Simulation summary

PtS<sub>4</sub>Sn [P3m1, no. 156], (1+1) SL / PET-MAD-S 1.6+D3(BJ) (machine-learned potential) / formation energy -0.57 eV/atom